First-principles data

formula & symmetry & system & functional & remark & energy relative to the FM-initialized state [meV per Mn atom] \\
\hline
Mn$_2$Ge & #194 & spin polarization neglected & WC & doubtful: it includes the strain energy of another functional's geometry & 238.6 \\
La$_2$Mn$_3$ZnSi$_4$ & #115 & spin polarization neglected & GAM & doubtful: it includes the strain energy of another functional's geometry & 740.6 \\